Simulation summary

crystal & symmetry & system & functional & remark & result \\
\hline
rhombohedral Hf3SSe5 & R3 & - & rev-vdW-DF2 & - & directionally averaged hole effective mass (harmonic mean) 0.303 m0 \\
trigonal BaCa2Sb2 & P-3m1 & - & RPBE & - & directionally averaged hole effective mass (harmonic mean) 0.548 m0 \\
LaYGeI2 & - & 2D form, -1.5% biaxial strain in its plane & PBE & doubtful: the gap is so narrow that the bands may be inverted & directionally averaged hole effective mass (harmonic mean) 0.487 m0 \\
matlockite-type BaFI & P4/nmm & -0.8% uniaxial strain along [100] & PBEsol & - & directionally averaged hole effective mass (harmonic mean) 0.850 m0; ΔE vs. the undeformed cell 0.239 meV/atom; σ (uniaxial, tension positive) -0.320 GPa \\
MgP2SnS6 & - & 2D form, -1.6% biaxial strain in its plane & PBEsol & - & directionally averaged hole effective mass (harmonic mean) 0.776 m0; ΔE vs. the undeformed cell 4.245 meV/atom; mean in-plane 2D stress (positive = tensile) -1.216 N/m \\
cubic ordered Al0.75Ga0.25P & P-43m & -1.6% biaxial strain in the (111) plane & PBEsol & - & directionally averaged hole effective mass (harmonic mean) 0.318 m0 \\
tetragonal K2Si2O5 & I41/a & +2% biaxial strain in the (110) plane, other dimensions held & PBE+D3 & doubtful & directionally averaged hole effective mass (harmonic mean) 5.210 m0 \\
MgCdSiGeO6 & R3 & - & r2SCAN & - & directionally averaged hole effective mass (harmonic mean) 2.097 m0 \\
cubic LaAlO3 & - & -1% uniaxial strain along [110] & SCAN & doubtful & directionally averaged hole effective mass (harmonic mean) 0.919 m0 \\
orthorhombic AlTaO4 & Cmc21 & - & PBEsol & doubtful & directionally averaged hole effective mass (harmonic mean) 1.221 m0 \\
tetragonal MgAl2ZrO6 & P4/mmm & - & PBEsol & doubtful & directionally averaged hole effective mass (harmonic mean) 0.868 m0 \\
orthorhombic BaSnHf2O6 & Pmm2 & +1.6% biaxial strain in the (001) plane & r2SCAN & doubtful & directionally averaged hole effective mass (harmonic mean) 2.076 m0; ΔE vs. the undeformed cell 6.402 meV/atom \\